DFT results

monoclinic Ag5YbBa2S6 [C2/m] / HSE / sizes of the largest moments within atomic spheres (Yb) 0.95 μB
Yb2O2Se [P-3m1] / HSE / sizes of the largest moments within atomic spheres (Yb) 0.98 μB; vs experimental value: ordered moment 1.6 μB (for Yb, 1.5 K)
TlFe2AuCl8 [P-1] / HSE / sizes of the largest moments within atomic spheres (Fe) 3.91 μB / sizes of the largest moments within atomic spheres (Cl) 0.16 μB
trigonal W2CrK3O9 [P-3m1] / HSE / sizes of the largest moments within atomic spheres (Cr) 2.42 μB